Simulation summary

Cd2Hg3SSe4 (R3m) by Stillinger-Weber (force field) => incompressibility 54 GPa